transition-state theory on r2SCAN+rVV10 gives the reaction Si-C + H2S → Si-SH + H-C of one molecule with one Si-C bond in hydrogenated amorphous silicon carbide (SiC:H) with 42% H (modelled as Si40C44H60) (at one 1.9 Å bond picked as typical, with the attacked Si bonded to 4 C, and the leaving C to 2 H and 2 Si at angles of 106°, 108° and 109° to the bond) (remark: not checked against measurements; the glass is a bond-switching model; other bonds change too; the highest of 2 saddles; rough, as the saddle's unstable mode wasn't resolved; no tunnelling or back reaction) a log10 of the pre-exponential factor in s⁻¹ at 25 °C, including the zero-point contribution of 12.1, a base-10 logarithm of the unimolecular rate constant in s⁻¹ for reaction of the pre-reactive complex at 400 °C of -10.5, a lg r at 400 °C (reaction frequency r per bond in s⁻¹, gas uptake equilibrated at 1 bar) of -22.9, a log10 of the pre-exponential factor in s⁻¹ at 400 °C, including the zero-point contribution of 12.4, a base-10 logarithm of the unimolecular rate constant in s⁻¹ for reaction of the pre-reactive complex at 900 °C of -0.6 and a lg r at 900 °C (reaction frequency r per bond in s⁻¹, gas uptake equilibrated at 1 bar) of -11.1.
r²SCAN predicts that an As vacancy in the interfacial region of pseudomorphic In$_{0.5}$Ga$_{0.5}$P on GaAs(001) (4.9 Å deep in GaAs, measured from interface 1, 4-fold coordinated by Ga) (remark: one site in one model; the defect moves or rebonds away from this site; not converged with the cell's size; the same calculation in HSE06 missed its lab check) has an effective correlation energy U (negative for negative-U behavior), charge state -1 of 0.30 eV and an effective correlation energy U (negative for negative-U behavior), charge state -2 of -0.24 eV.
ωB97M-V/C-PCM//B3LYP-D4 gives Si-Si bond cleavage in Si(OH)$_3$-SiH$_2$PH$_2$ by HF$_2$⁻ in aqueous solution (P-doped Si cluster model) (associative pathway, 3 additional explicit waters, etchant concentration 1 mol/L) (remark: this method missed its lab check; in ωB97M-V/SMD it lies below a neighboring minimum, so is no barrier from that side) a G$_{rel}$ of the 3rd TS (H transfer, T = 25 °C, zero at separated reactants) of 27.7 kJ/mol.
LAK on r2SCAN geometries gives an O atom (bonded to 1 Ga and 2 Zn; 2.82 Å from the defect) at interstitial H (charge -1; as H on metal; nearest metals Zn at 1.6 Å, Zn at 1.9 Å, Ga at 2.5 Å, Zn at 2.6 Å and Ga at 3.0 Å) in a-In–Ga–Zn–O with cation ratio In:Ga:Zn = 1:1:2 (remark: such values missed their lab check; a learned potential made the glass; usually not the lowest form at this charge) a NQCC C_Q for ¹⁷O of -2.92 MHz.
TASK gives B_Ge at a Ge dangling-bond site backed by three Ge atoms near the Ge(001)/HfO$_2$ interface (bottom interface Ge(001)/HfO$_2$, no. 2, 0.6 Å on the Ge side) (remark: one site in one model; one charge is only metastable; the same calculation in HSE06 missed its lab check) a thermodynamic charge-state transition energy (-1/-2) from the top of the germanium valence band of 1.08 eV.
transition-state theory on HSE06-D3(BJ)//r2SCAN+rVV10 predicts that the reaction N-SiHCl2* + NH2 → N-SiHCl(NH2)* + Cl (ligand's substitution by a radical; following N-H* + SiHCl3 → N-SiHCl2* + HCl; the grafted Si is bonded to one NH of the surface) on β-Si$_3$N$_4$(0001), surface coverage 6.0 NH$_2$ nm⁻² and 6.0 NH nm⁻² (1.50 nm² supercell) (remark: not checked against measurements; a barrierless path may exist; a higher saddle may lie on the way; a lower path may exist; an electron probably moves on adsorption; its electronic state is in doubt; the surface has already gained unpaired spins) has a log₁₀ of the first-order rate constant for reaction from the adsorbed state, in s⁻¹, at 100 °C of 6.0, a log₁₀ of the first-order rate constant for reaction from the adsorbed state, in s⁻¹, at 200 °C of 7.6, a log₁₀ of the first-order rate constant for reaction from the adsorbed state, in s⁻¹, at 300 °C of 8.6 and a log₁₀ of the first-order rate constant for reaction from the adsorbed state, in s⁻¹, at 400 °C of 9.4.
optB88-vdW//rev-vdW-DF2 gives oxygen-assisted activation HI* + O* → OH* + I* on Mo(110) precovered with 10.7 O per nm² (supercell area of 1.12 nm²) (remark: not checked against measurements; the layer has a lower arrangement that the search missed) a reaction energy at infinite separation of the adsorbed species of -1.21 eV.
GGA-PBEsol gives the band of the O-H stretch of hydrogen-bonded OH bonded to two Zn (one mode per cell) at the reacting site before the step O-H* + O-SiH2(NHtBu)* → (O)2SiH2* + tBuNH2 (earlier: SiH2(NHtBu)2 binds at O-H and loses NHtBu as tBuNH2) on amorphous InGaZnO4 with 6.9 OH per nm² (1.2 nm² cell) (remark: not checked against measurements; one small patch, and a learned potential made the glass) an infrared intensity I$_⊥$ (per cell, field perpendicular to the surface plane) of 25 km/mol.
RPBE on rescaled r2SCAN geometries gives He at a vacancy trap on the W sublattice of tungsten mononitride (WN) (Pm-3m) (remark: not checked against measurements) a base-10 logarithm of the number of vacancies per host atom needed to bind half of the helium atoms at 100 °C of -5.3, a base-10 logarithm of the number of vacancies per host atom needed to bind half of the helium atoms at 400 °C of -3.4 and a base-10 logarithm of the number of vacancies per host atom needed to bind half of the helium atoms at 800 °C of -2.5.
HSE gives a Sn substitutional on La in A-type lanthanum oxide (charge 0, spin 1/2, about C3v symmetry, nucleus: La with 7 O at 2.35 to 2.78 Å, 6.43 Å from the atom with the most spin) (remark: this charge is never the stable one) a Voronoi atomic spin population ρ of 0.001 electrons.
r²SCAN predicts that an In atom (bonded to 5 O; 3.51 Å from the defect) at an O vacancy with one H 2.7 Å away (charge -1; as H on metal; the missing O was bonded to 3 In; the metals nearest to the vacant site are Ga at 1.6 Å, In at 2.1 Å, In at 2.1 Å, In at 2.2 Å and In at 3.9 Å) in a-In–Ga–Zn–O with cation ratio In:Ga:Zn = 10:1:1 (remark: such values missed their lab check, which had only other elements; a learned potential made the glass; it may ionize in a larger cell; metals trap two of the electrons, and in HSE06 such forms are almost never as stable as charge +1) has a ¹¹⁵In C_Q of 187 MHz and an EFG asymmetry parameter η of 0.79.
HSE gives a Cr substitutional on Ti in anatase (titanium dioxide) (charge 0, spin 1, about C2v symmetry, nucleus: O with 2 Ti at 1.88 to 1.89 Å and 1 Cr at 2.06 Å, 2.06 Å from the atom with the most spin) an isotropic hyperfine interaction with the oxygen-17 nucleus of 0.37 MHz, an anisotropic ¹⁷O hyperfine coupling constant b (A∥ = a + 2b) of -1.91 MHz, a ¹⁷O C$_Q$ of 1.95 MHz, an EFG asymmetry parameter η of 0.04, a Voronoi atomic spin population ρ of 0.006 electrons and a p-projected spin magnetization within the atom's PAW sphere of -0.002 electrons.
LAK gives N_i in an a-ZrO$_2$ stack between TiN(001) electrodes with 5.2 O/nm² in excess (0.9 angstrom from the electrode's outer atomic plane at interface no. 1, 8.6×10¹³ per square centimetre) (remark: one site in one model) an electron transfer to the electrode from the defect (QTAIM/Bader), number of electrons of -0.97 and a Bader effective charge of the N atom (negative = electrons gained) of -1.04 e.
a mean-field microkinetic model on r2SCAN+rVV10//rev-vdW-DF2 (worse than guessing on published processes) gives thermal ALD of Ir on Ir(211) using sequential pulses of Ir(hfac)(CO)$_2$, O$_2$ and H$_2$ (doses: 10 Pa for 2 s then 100 Pa for 10 s then 100 Pa for 10 s, with 5 s purges, hfac: hexafluoroacetylacetonate) (remark: this model missed its lab check; every site acts as a step edge in the model; the precursor already loosens a ligand as it lands; the model has no sink for the precursor's carbon, so any that stays limits growth; self-limited growth) a net number of Ir atoms deposited per unit area per cycle at 200 °C of 4.0 atoms/nm², a net number of Ir atoms deposited per unit area per cycle at 300 °C of 5.9 atoms/nm² and a net number of Ir atoms deposited per unit area per cycle at 400 °C of 4.2 atoms/nm².
r2SCAN molecular dynamics predicts that the recoil ejection of O from the surface of amorphous Si$_2$N$_2$O with 1.7 NH$_2$, 3.4 OH and 3.4 NH per nm² (single trajectory, O bonded to 2 Si atoms of the slab and 2.79 Å lower than the highest atom, given 17.06 eV of kinetic energy along the outward normal, 1.18 nm² supercell, T = 0 K) (remark: a learned potential made the glass) has a potential energy change ΔV at 3.79 fs along the trajectory of 1.02 eV, a potential energy change ΔV at 7.83 fs along the trajectory of 3.98 eV, a potential energy change ΔV at 11.72 fs along the trajectory of 7.37 eV, a potential energy change ΔV at 17.81 fs along the trajectory of 9.31 eV, a potential energy change ΔV at 25.45 fs along the trajectory of 9.63 eV and a potential energy change ΔV at 33.88 fs along the trajectory of 10.54 eV.
r2SCAN+rVV10 gives a reconstructed hydroxylated tetragonal SrTiO$_3$(001), SrO-terminated, with OH bridging two Sr and lattice OH, after adsorbing 6.6 HF per nm² (1.21 nm² supercell) (remark: a rebuilt layer, which a real surface needn't reach) a vacuum potential energy step change from the unmodified surface, relative to the deep-slab potential of 1.37 eV.
r2SCAN-D4/SMD//B3LYP-D4 gives Si–O bond cleavage in Si(OSiH$_3$)(OH)$_2$-OH (a cluster model of SiO$_2$) by aqueous F⁻ in the presence of NH$_4$⁺ (1 M pre-complexed etchant, +3 explicit H2O, associative route) (remark: this method missed its lab check) a relative Gibbs energy of the post-reaction complex (25 °C, separated reactants as zero) of 8.3 kJ/mol.
LAK on r2SCAN geometries gives a Zn atom (bonded to 4 O; 3.83 Å from the defect) at an O vacancy (charge 0; the missing O was bonded to 3 Ga and 1 Zn; nearest metals Ga at 1.4 Å, Ga at 1.8 Å, Ga at 2.4 Å, Zn at 2.5 Å and Ga at 3.7 Å) in a-In–Ga–Zn–O with cation ratio In:Ga:Zn = 1:4:1 (remark: such values missed their lab check; a learned potential made the glass) a C_Q(⁶⁷Zn) of -29.6 MHz.
r²SCAN predicts that heavily Cd-doped InAlP$_2$ (P-4m2) with 6.25% substitution on the In sublattice (6.8×10²⁰ cm⁻³) (ordered alloy, periodically repeated neutral dopants, lattice constants fixed at the undoped r2SCAN values, no SOC) (remark: not checked against measurements) has a distance of the Fermi level below the top of the valence band when as many holes are added to the undoped host's rigid bands of 0.213 eV and a DOS at the Fermi level in the rigid-band approximation (undoped host, same hole density) of 6.8e+21 per eV per cm³.
ωB97M-V//r2SCAN+rVV10 gives the ligand transfer F* + Si(CH3)3(NMe2) → NMe2* + SiF(CH3)3, which hands NMe2 to the added Al atom (originally bonded to 5 F) on alpha-AlF$_3$ (01-12) slab with one surplus AlF$_3$ formula unit on the surface (1.92 nm² supercell) (remark: not checked against measurements; the product has a lower form) an overall reaction energy, separated reactants to separated products of 0.91 eV and an E$_{des}$ of the gaseous product of 1.70 eV.
r²SCAN predicts that Ga on Hf's site next to Si on Hf's site in HfZrO4 (Pc) (polar orthorhombic phase, Hf and Zr in alternate (001) planes, charge -1, C1 symmetry, local vibrational mode: the 3rd highest of 3) has a fractional contribution of the defect's silicon atom to the kinetic energy of the mode of 0.38, a fractional contribution to the mode's kinetic energy from the larger contributor of 2 oxygen atoms 1.66 Å from the defect's silicon of 0.35, a fraction of the mode's kinetic energy on one O atom 1.68 Å from the defect Si atom of 0.08 and a KE(O)/KE(mode) for O at 1.66 Å from defect Si (lower ratio of 2 such atoms) of 0.06.
r2SCAN+rVV10 predicts that the reaction Ta-O-H* + ZnEt2 → Ta-O-ZnEt* + C2H6 (next cycle's ligand exchange; following O-H* + TaCl5 → O-TaCl4* + HCl and then O-TaCl4* + H2O → O-TaCl3(OH)* + HCl and then O-TaCl3(OH)* + H2O → O-TaCl2(OH)2* + HCl and then O-TaCl2(OH)2* + H2O → O-TaCl(OH)3* + HCl and then O-TaCl(OH)3* + H2O → O-Ta(OH)4* + HCl; the grafted Ta is bonded to one O and one OH of the surface) on α-cristobalite SiO$_2$(101) with a single-silanol density of 4.9 nm⁻² (cell area 1.63 nm²) has a Δμ$_⊥$ per cell after the step vs. the surface before it (positive outward, any gas product removed) of 0.02 e Å.
HSE06 ΔSCF on r2SCAN+rVV10 geometries predicts that a surface O atom (bonded to 2 Zr, and to C of the adsorbate; 0.1 Å above the adsorbate-free surface's top heavy atom) beside intact adsorbed CO2 on bare monoclinic ZrO2(-111) (coverage 0.75 per nm²) (remark: its lab check passed, but had no case like this) has an O 1s binding energy (referenced to the vacuum level of the adsorbate-free surface, calibrated to one measured line) of 536.87 eV and an O 1s binding energy shift relative to the substrate peak of 1.69 eV.
HSE gives La/W co-substituted HfO$_2$ (monoclinic, P21/c) with cation fractions of 6.25% and 3.12%, respectively (no applied stress, one SQS realization with cell contents Hf$_{29}$La$_2$WO$_{64}$) (remark: not checked against measurements) a tr(ε$_∞$)/3 of 4.31.
PBEsol on HSE06 geometries gives Lu on Hf's site next to W on Hf's site in monoclinic HfO2 (P21/c) (charge -1, spin 1, about C1 symmetry, nucleus: Hf with 7 O at 2.05 to 2.25 Å, 3.41 Å from the atom with the most spin) a Voronoi atomic spin population ρ of 0.009 electrons.
r2SCAN-D4/SMD//B3LYP-D4 predicts that aqueous Si–N bond breaking in Si(NH$_2$)(OH)$_2$–NHSiH$_3$ (model cluster for silicon nitride) by the HO$_2$⁻ ion without breaking its O–O bond (associative pathway, 3 additional explicit waters, etchant concentration 1 mol/L) (remark: this method missed its lab check; a deeper minimum may come first, from which it would be higher; ωB97M-V's Si-N barriers are far below those from measured etch rates) has a maximum Gibbs energy rise from the reactants or any minimum to a later transition state at 25 °C of 35.5 kJ/mol and a log10 of the pseudo-first-order Eyring rate constant per bond in s⁻¹ at 25 °C and 1 mol/L etchant of 6.6.
HSE06 ΔSCF predicts that a Ga atom (bonded to 4 O at 1.82 to 1.90 Å; 3.2 Å from the defect's centre; 3.5 Å into the amorphous InGaZn4O7 from the interface) at an O vacancy with added N (charge +2; spin moment 1 μB; 0.6 Å into the amorphous InGaZn4O7 from the interface) in a stack of amorphous InGaZn$_4$O$_7$ with an amorphous Al$_2$O$_3$ overlayer (remark: atoms' shifts narrowly missed their lab check; one small model of the interface; the mean of any spin-split line; includes a wider rearrangement of the stack) has a ΔBE(Ga 2p) vs. the interior mean of defect-free amorphous InGaZn$_4$O$_7$ of 0.45 eV.
ωB97M-V without VV10//ωB97X-D3(BJ) predicts that gaseous PtHMe(cod) (name: (1,5-cyclooctadiene)hydrido(methyl)platinum) (remark: not checked against measurements) has an isotropic static electronic polarizability of 20.7 Å³.
optB88-vdW//rev-vdW-DF2 predicts that the dissociation of adsorbed CH$_3$OH into CH$_2$OH* and H* on Ru(0001) bearing 1.3 1,5-cyclooctadiene per nm² (1.59 nm² cell, cod: 1,5-cyclooctadiene) (remark: the same calculation in rev-vdW-DF2 missed its lab check on clean surfaces' barriers; the clean surface's cell may differ in width) has a transition-state energy relative to that on the clean surface, both referenced to the gas phase of 0.29 eV.
r2SCAN on HSE06 geometries gives a pair made of a Ge substitutional on Y and a Hf substitutional on Y in cubic yttrium oxide (Ia-3) (charge -1, spin 1/2, on the Y site with 6 O at a mean 2.28 Å and the Y site with 6 O at a mean 2.28 Å, about C1 symmetry, nucleus: Y with 6 O at 2.20 to 2.35 Å, 3.42 Å from the atom with the most spin) (remark: the isotropic part lacks core polarization) an isotropic HFCC of ⁸⁹Y of -8.39 MHz and a ⁸⁹Y dipolar hyperfine coupling constant T (A∥ = A$_{iso}$ + 2T) of -1.83 MHz.
r2SCAN with semicore states gives a Ga atom (bonded to 4 O at 1.81 to 1.87 Å) in amorphous In-Ga mixed oxide with a molar In-to-Ga ratio of 1:1 (pristine structure from quench run 7) (remark: such values missed their lab check; a learned potential made the glass) a ⁷¹Ga NMR quadrupolar coupling parameter C_Q of 18.7 MHz.
rev-vdW-DF2 predicts that CH3 adsorbed on Si-terminated NiSi2(111) precovered with 5.2 CH3 per nm² (1.15 nm² cell) (remark: this method missed its lab check on clean surfaces) has an energy of adsorption (negative = exothermic) of -2.43 eV and a ΔE$_{ads}$ relative to the clean surface (positive = weaker adsorption) of 0.28 eV.